hydroxylated m-ZrO₂(-111), bridging OH coverage 4.5 nm⁻², reaction O-H* + MoO2Cl2 → O-MoO2Cl* + HCl at a full inhibitor layer of bis(dimethylamino)dimethylsilane (bound by SiMe2(NMe2)2 + H* → SiC4H12N* + C2H7N; 2.3 per nm²), supercell area of 1.33 nm² by r2SCAN+rVV10 (remark: an unconfirmed saddle; the reference layer relaxed to a lower form) → Bader atomic charge of the O atom taking part in the reaction, at the transition state -1.26 e, Bader atomic charge of the H atom taking part in the reaction, at the transition state 0.60 e, Bader atomic charge of the Mo atom taking part in the reaction, at the transition state 2.54 e, Bader atomic charge of the Cl atom taking part in the reaction, at the transition state -0.70 e
a-SiO₂ slab with 4.1 surface OH per nm², reaction O-H* + Ru(EtCp)(NC4H4) → O-Ru(NC4H4)* + EtCpH (Ru(EtCp)(NC4H4) = (ethylcyclopentadienyl)(pyrrolyl)ruthenium), supercell area of 1.45 nm² by r2SCAN+rVV10 (remark: one patch of a glass that a learned potential made; the reference surface relaxed to a lower form; the slab has a lower form) → Bader atomic charge of the O atom taking part in the reaction, at the transition state -1.56 e, Bader atomic charge of the H atom taking part in the reaction, at the transition state 0.08 e, Bader atomic charge of the Ru atom taking part in the reaction, at the transition state 0.83 e